DFT results

Formula & Space group & Theory & Imaginary part of the interband dielectric function at 0.5 eV & Imaginary part of the interband dielectric function at 0.75 eV & Imaginary part of the interband dielectric function at 1 eV & Imaginary part of the interband dielectric function at 1.25 eV & Imaginary part of the interband dielectric function at 1.5 eV & Imaginary part of the interband dielectric function at 2 eV \\
\hline
K3Ga2Sb2 & Immm & r²SCAN+rVV10 & 0.00 & 0.14 & 0.80 & 1.5 & 5.1 & 5.2 \\
Sc2PBr2 & P-3m1 & r²SCAN+rVV10 & 0.01 & 0.19 & 0.22 & 0.12 & 0.13 & 5.1 \\